{"compound": "m-zirconia", "system": "S_O, 3-fold Zr-coordinated O site, mean distance 2.09 Å, total magnetic moment 0 μB for q = +2 and 1 μB for q = +1", "method": "HISS", "remark": "it has rearranged away from the named sites; a lower electronic state was found; one charge is never the lowest (negative U); such values missed their lab check", "E_em for electron capture at q = +2 (vertical, if radiative) [eV]": 0.64, "vertical excitation energy from the defect level to the CBM, initial charge state +1 [eV]": 5.56}
{"compound": "zinc blende SiGe", "system": "Mn_Si, chemically ordered alloy, total spin moment of 2 μ_B in the +1 charge state and 3 μ_B in the 0 charge state", "method": "hybrid DFT (HSE06)", "remark": "may be a broken-symmetry spin state; such energies were too low in their lab check", "E_em for electron capture at q = +1 (vertical, if radiative) [eV]": 0.94, "vertical excitation energy from the defect level to the CBM, initial charge state 0 [eV]": 1.09, "optical ionization energy (vertical) for hole detrapping from charge +1 [eV]": 0.15}
{"compound": "m-hafnium oxide", "system": "Ag_Hf, total spin moment of 0 μB in the +1 charge state and 1 μB in the 0 charge state", "method": "DD-r2SCAN", "remark": "one charge is never the lowest (negative U); such values missed their lab check", "E_em for electron capture at q = +1 (vertical, if radiative) [eV]": 3.21}
{"compound": "4H-SiC", "space_group": "P63mc", "system": "interstitial Ag, net spin 1 μB at charge 0 and 0 μB at charge -1, in a metastable form at charge -1", "method": "DD-r2SCAN", "remark": "one charge is never the lowest (negative U); such values missed their lab check", "E_em for electron capture at q = 0 (vertical, if radiative) [eV]": 0.27, "vertical excitation energy from the defect level to the CBM, initial charge state -1 [eV]": 1.26, "vertical emission energy for radiative capture of a hole by the defect in charge state -1 [eV]": 2.25, "optical ionization energy (vertical) for hole detrapping from charge 0 [eV]": 3.23}
{"compound": "Si (silicon)", "system": "Sb_Si-Cl_i complex, total magnetization (μB): 1 for q = +1, 0 for q = 0, metastable minimum for q = 0", "method": "DD-r2SCAN", "remark": "one charge is never the lowest (negative U); the pair isn't bound at some charges; such values missed their lab check", "E_em for electron capture at q = +1 (vertical, if radiative) [eV]": 0.11, "vertical excitation energy from the defect level to the CBM, initial charge state 0 [eV]": 0.63, "vertical emission energy for radiative capture of a hole by the defect in charge state 0 [eV]": 0.51, "optical ionization energy (vertical) for hole detrapping from charge +1 [eV]": 1.03}
{"compound": "β-Ga2O3", "space_group": "C2/m", "system": "vacancy of O, on the O site with 3 Ga neighbours at a mean 1.87 Å, net spin 1 μB at charge +1 and 0 μB at charge 0, in a metastable form at charge +1", "method": "HISS", "remark": "one charge is never the lowest (negative U); the host also self-traps holes; such values missed their lab check", "vertical emission energy for radiative capture of a hole by the defect in charge state 0 [eV]": 1.28, "optical ionization energy (vertical) for hole detrapping from charge +1 [eV]": 4.28}
{"compound": "InGaZnO4", "space_group": "P2/m", "system": "Ga on Zn's site next to a vacancy of O, with its cations ordered, on the O site with 2 Ga + 2 Zn neighbours at a mean 1.99 Å, net spin 1 μB at charge +2 and 0 μB at charge +1, in a metastable form at charge +2", "method": "HISS", "remark": "one charge is never the lowest (negative U); the pair isn't bound at some charges; such values missed their lab check", "E_em for electron capture at q = +2 (vertical, if radiative) [eV]": 0.43, "vertical excitation energy from the defect level to the CBM, initial charge state +1 [eV]": 3.18, "vertical emission energy for radiative capture of a hole by the defect in charge state +1 [eV]": 0.86, "optical ionization energy (vertical) for hole detrapping from charge +2 [eV]": 3.61}
{"compound": "quartz (silica)", "space_group": "P3_221", "system": "Au_i, total magnetization (μB): 1 for q = 0, 0 for q = -1, metastable minimum for q = 0", "method": "HISS", "remark": "one charge is never the lowest (negative U); such values missed their lab check", "E_em for electron capture at q = 0 (vertical, if radiative) [eV]": 3.97, "vertical excitation energy from the defect level to the CBM, initial charge state -1 [eV]": 6.08, "vertical emission energy for radiative capture of a hole by the defect in charge state -1 [eV]": 2.90, "optical ionization energy (vertical) for hole detrapping from charge 0 [eV]": 5.00}
{"compound": "β-Si3N4", "space_group": "P63/m", "system": "Pb on Si's site, net spin 1 μB at charge -1 and 0 μB at charge -2", "method": "HISS", "remark": "one charge is never the lowest (negative U); it has rearranged away from the named sites; such values missed their lab check", "E_em for electron capture at q = -1 (vertical, if radiative) [eV]": 0.64, "vertical excitation energy from the defect level to the CBM, initial charge state -2 [eV]": 4.89, "vertical emission energy for radiative capture of a hole by the defect in charge state -2 [eV]": 1.73, "optical ionization energy (vertical) for hole detrapping from charge -1 [eV]": 5.98}
{"compound": "GaN (gallium nitride)", "system": "Ag_Ga, total spin moment of 2 μB in the 0 charge state and 1 μB in the -1 charge state", "method": "DFT (r2SCAN)", "remark": "such energies were too low in their lab check", "E_em for electron capture at q = 0 (vertical, if radiative) [eV]": 1.12, "vertical excitation energy from the defect level to the CBM, initial charge state -1 [eV]": 1.81, "vertical emission energy for radiative capture of a hole by the defect in charge state -1 [eV]": 0.55, "optical ionization energy (vertical) for hole detrapping from charge 0 [eV]": 1.24}
{"compound": "sapphire (alumina)", "system": "Se_O, total magnetization (μB): 1 for q = +3, 0 for q = +2, metastable minimum for q = +3", "method": "DFT (r2SCAN)", "remark": "one charge is never the lowest (negative U); such energies were too low in their lab check", "E_em for electron capture at q = +3 (vertical, if radiative) [eV]": 5.28, "optical ionization energy (vertical) for hole detrapping from charge +3 [eV]": 1.87}
{"compound": "c-indium oxide", "system": "V_In, 6-fold O-coordinated In site, mean distance 2.19 Å, total magnetic moment 2 μB for q = +1 and 1 μB for q = 0", "method": "DFT (r2SCAN)", "remark": "the same atoms are lower as another defect; such energies were too low in their lab check", "E_em for electron capture at q = +1 (vertical, if radiative) [eV]": 0.95}
{"compound": "wurtzite AlN", "space_group": "P63mc", "system": "C on N's site, net spin 0 μB at charge +3 and 1 μB at charge +2", "method": "hybrid DFT (HSE06)", "remark": "one charge is never the lowest (negative U); the spin is unsure; such energies were too low in their lab check", "E_em for electron capture at q = +3 (vertical, if radiative) [eV]": 3.71, "optical ionization energy (vertical) for hole detrapping from charge +3 [eV]": 1.89}